- K4CdMn3F12 (Cmmm): PBE+U cell parameter a 8.629 Å, lattice parameter b 17.24 Å, c 4.327 Å